bare TiN(100) slab, reaction HBpin → C6H12BO2* + H* (by C-H scission, with the H going to the surface's N; HBpin = pinacolborane), 1.16 nm² cell / RPBE//r²SCAN+rVV10 (remark: r2SCAN+rVV10 missed its lab check on barriers) / activation barrier (from the adsorbed state) 1.50 eV / transition-state energy (relative to the separated reactants) 1.68 eV
gas-phase reaction Al(N(CH3)2)2(EtCp) → AlH(N(CH3)2)(EtCp) + CH3NCH2 / transition-state theory on ωB97M(2)//PBE0-D3(BJ) with Lindemann falloff (remark: the same calculation in ωB97M-V missed its lab check on main-group rates) / log10 of the rate constant in s⁻¹ (300 °C, in 100 Pa of N2) -3.4
amorphous SiO2 with 4.1 OH per nm², etch step (*O)3Si(OH) + HCl(g) → (*O)2SiCl(OH) + *OH (HCl breaking the Si-O back bond), at a site where one Si atom starts bonded to O at 1.60, O at 1.63, O at 1.64, O at 1.64 Å, 1.45 nm² cell / ωB97M-V//r²SCAN+rVV10 (remark: r2SCAN+rVV10 missed its lab check on barriers; one patch of a glass that a learned potential made; one site of one small amorphous model; the surface is metastable, as it has a lower form) / activation barrier (from the adsorbed state) 1.44 eV / transition-state energy (relative to the separated reactants) 1.11 eV / reverse barrier 1.61 eV
dissociation of adsorbed CH3CH(CH3)NC into adsorbed CH3CH(CH2)NC and H on Ni(111) / harmonic transition-state theory on RPBE//rev-vdW-DF2 / log10 of the forward rate constant in s⁻¹ (200 °C) -0.5 / log10 of the forward rate constant in s⁻¹ (300 °C) 1.7 / log10 of the forward rate constant in s⁻¹ (400 °C) 3.3 / log10 of the backward rate constant in s⁻¹ (300 °C, per site at unit coverages) 8.8
amorphous TiO2 with 4.1 OH per nm², reaction [C4H9O3P]H* + MoCl5 → [C4H9O3P]MoCl4* + HCl at a full inhibitor layer of butylphosphonic acid (bound by BuPO3H2 + OH* → PC4H10O3* + H2O; 3.4 per nm²), less one molecule per cell,, 1.46 nm² cell, gas at 10 Pa / transition-state theory on optB88-vdW//r²SCAN+rVV10 (remark: not checked against measurements; from a constrained structure, not a true saddle; one patch of a glass that a learned potential made; the products lie above the transition state; the reference layer relaxed to a lower form; with estimated vibrations) / log10 of the net rate per site in s⁻¹, ignoring competing reactions (250 °C) 4.1 / log10 of the net rate per site in s⁻¹, ignoring competing reactions (400 °C) 3.4 / log10 of the net rate per site in s⁻¹, ignoring competing reactions (550 °C) 2.5
gas-phase dissociation GeCl3(dmp) → GeCl2(dmp) + Cl, dmp: 3-dimethylaminopropyl / B2GP-PLYP-D3(BJ)//ωB97X-D3(BJ) (remark: not checked against measurements) / bond dissociation energy at 0 K 3.73 eV
interstitial H in amorphous In-Ga-Sn oxide (In:Ga:Sn = 4:1:1), 155-atom sample no. 1 / HISS + transition-state theory with r²SCAN prefactors (remark: a learned potential made the glass; the activation energy is too high, to judge by measurements) / activation energy of the defect's diffusivity (charge +1, 100 to 400 °C) 1.44 eV / log10 of the diffusivity's Arrhenius prefactor in cm²/s (charge +1, 100 to 400 °C) -1.2
gaseous ScCl / PBE0-D3(BJ) (remark: a ground state's spin is unsure) / dipole moment 3.46 D / HOMO energy -4.97 eV / theoretical HOMO-LUMO gap 2.84 eV / zero-point energy 2.5 kJ/mol / standard entropy at 298 K 235 J/(mol K) / harmonic wavenumber of the strongest infrared band 422 cm-1
N on O's site in amorphous InGaZnO4 of low density (5.24 g/cm³), at an O site originally bonded to Ga at 1.84 Å, Ga at 1.84 Å, Zn at 2.04 Å, Fermi level at the conduction band minimum, against ½N2 and ½O2 / DFT-r2SCAN (remark: a learned potential made the glass; not checked against measurements, and a related check on crystals missed; one site in one model) / formation energy (charge +1) 5.22 eV / formation energy (charge -1) 4.12 eV
reaction CoCp(CO)2* → Co(cyclo[CCHCHCHCH])(CO)2* + H* on Si-terminated CoSi2(111) precovered with 1.3 Co(Cp) per nm², 1.49 nm² cell / RPBE//rev-vdW-DF2 (remark: the clean surface's cell may differ in width; it binds differently on the clean surface) / energy of the transition state less that on the clean surface, both relative to the gas 0.40 eV
α-Al2O3 [R-3c], F on O's site next to a vacancy of O, charge 0, spin 1/2, about C1 symmetry, nucleus: O with 4 Al at 1.84 to 1.98 Å, 3.79 Å from the atom with the most spin / DFT-HSE06 / isotropic ¹⁷O hyperfine coupling a -31.6 MHz / axial ¹⁷O hyperfine coupling b (A∥ = a + 2b) -2.76 MHz / quadrupole coupling eQVzz/h of ¹⁷O 2.44 MHz / field-gradient asymmetry η 0.51 / net spin on the atom (in its Voronoi cell) 0.021 electrons / net s spin on the atom (in its PAW sphere) 0.003 electrons
cubic boron phosphide, tin at the boron position, charge +1, no free-carrier scattering, 1e20 defects/cm³ / PBEsol (partly with r²SCAN force constants) + T-matrix and Boltzmann transport (remark: the same calculation in r2SCAN missed its lab check on dopants that give free carriers; from a small supercell, whose images affect the defect strongly) / lattice thermal conductivity at 200 K 201 W/(m K) / lattice thermal conductivity at 400 K 113 W/(m K) / lattice thermal conductivity at 600 K 84.0 W/(m K)
the gas-phase dissociative ionization e⁻ + IrO2H2 → Ir(O)H2 + O⁺ + 2 e⁻ / r²SCAN-D4//ωB97X-D3(BJ) (remark: not checked against measurements) / thermochemical threshold energy at 0 K 18.91 eV
4H-SiC (P63mc) with Ge on 6.25% of the C sites (3.0×10²¹ cm⁻³), periodic array of neutral dopants, site beside 4 Si (hexagonal), at the undoped r2SCAN lattice, site symmetry 3m, no spin-orbit coupling / DFT-r2SCAN (remark: not checked against measurements; another form is close in energy, and other methods may prefer it) / theoretical gap between the doped cell's filled and empty bands (at the sampled k-points) 0.618 eV
Co (cobalt) [P63/mmc], open step along [1-100] on the (0001) surface, unreconstructed, one layer high, from the vicinal (11-26) surface with terraces 3.7 Å wide, mean of two alternating steps, mean over the Co atoms with 6 neighbours within 2.92 Å / DFT-PBEsol / outward displacement from the bulk site (normal to the vicinal surface) -0.15 Å / mean change in its bond lengths from the bulk -3.0 % / centre of its occupied d states (relative to the Fermi level) -2.06 eV / atomic magnetic moment 1.89 μB
Si(110), with one H on each top Si atom, etch step (*Si)(*SiH)2SiH + NH3(g) → (*Si)(*SiH)SiH(NH2) + *SiH2 (NH3 breaking the Si-Si chain bond), 1.25 nm² cell / transition-state theory on rev-vdW-DF2//r²SCAN+rVV10 (remark: r2SCAN+rVV10 missed its lab check on barriers) / log10 of the rate of crossing the barrier in s⁻¹ (from the gas at 1 Torr, per free site, 25 °C) -23.7 / log10 of the rate of crossing the barrier in s⁻¹ (from the gas at 1 Torr, per free site, 250 °C) -12.5 / log10 of the rate of crossing the barrier in s⁻¹ (from the gas at 1 Torr, per free site, 600 °C) -6.3 / log10 of the rate constant of crossing the barrier in s⁻¹ (from the adsorbed state, 25 °C) -17.5
GaAs(110)-supported Al_2 cluster (bare support), lowest form found, unreacted with the surface / DFT-PBEsol (remark: the same calculation in r2SCAN+rVV10 missed its lab check; the flat form isn't level) / binding energy per atom against isolated adatoms (positive if bound) 0.23 eV / energy to detach one atom as an isolated adatom 0.45 eV / energy per atom relative to the bulk metal 1.06 eV / binding energy per atom against free atoms (positive if bound) 2.75 eV
L12 Al3Sc(111) / 3 atomic planes of N-terminated rock-salt TiN(111) / L12 Al3Sc(111) junction, listed from the bottom up, matched at 1:4:1 surface cells, strained by up to 2.3%, close-packed rows parallel, the two leads aligned / PBEsol + Landauer transport (remark: the same calculation in r2SCAN missed its lab check on sharp joins of pure metals; an idealized interface) / specific resistance 4.24 fΩ m² / mean electron reflection probability 69.8 % / Landauer conductance per area 0.1645 ×10¹⁵ S/m²
polar orthorhombic HfO2 with Ti substituting for 12.5% of the cations, stress-free, one quasi-random Hf28Ti4O64 cell, uniform polarization reversal through the tetragonal structure / DFT-r2SCAN (remark: not checked against measurements; the tetragonal structure is distorted) / switching barrier 60.5 meV per formula unit / energy of the reversed state relative to the start, with the dopants left in place 3.1 meV per formula unit / spontaneous polarization (half the charge switched along c) 51.1 μC/cm²
abstraction MoOF4(g) + SiCl3(g) → MoOF3(g) + SiCl3F(g) / PBE0-D3(BJ)//ωB97X-D3(BJ) (remark: the same calculation in ωB97M-V missed its lab check on transition metals' reaction enthalpies) / reaction enthalpy at 298 K -197.8 kJ/mol
W(110) (clean surface), C atom (bonded to 2 N, and to 3 W of the surface) of intact adsorbed 1,3-dimethylimidazol-2-ylidene, coverage 0.88 per nm² / PBEsol ΔSCF on r²SCAN+rVV10 geometries (remark: its lab check passed, but had no case like this) / core-level C 1s binding energy (from the Fermi level, calibrated to one measured line) 285.15 eV
reaction Cu(OAc)(g) + e⁻ → Cu⁺(g) + OAc(g) + 2e⁻ / PBE0-D3(BJ)//ωB97X-D3(BJ) (remark: not checked against measurements) / thermochemical threshold energy at 0 K 11.16 eV
HfZrO4 (HZO) [P-1], boron at the hafnium position, an ordered alloy, with chemical potentials relative to the elements of 0 eV for B and 0 eV for Hf / r²SCAN with HSE06 band edges (remark: not checked against measurements) / formation energy with Fermi level at valence band top (charge +3) 5.25 eV / formation energy with Fermi level at valence band top (charge +2) 6.15 eV / formation energy with Fermi level at valence band top (charge +1) 7.01 eV / formation energy with Fermi level at valence band top (charge -1) 8.40 eV / formation energy with Fermi level in mid gap 5.71 eV
gas-phase reaction SnCl3(OiPr) → SnHCl3 + Me2CO / ωB97M-V//PBE0-D3(BJ) (remark: not checked against measurements) / reaction enthalpy at 298 K 68.6 kJ/mol / Gibbs energy of reaction at 298 K and 1 bar 17 kJ/mol / Gibbs energy of reaction at 500 K and 1 bar -20 kJ/mol / Gibbs energy of reaction at 700 K and 1 bar -56 kJ/mol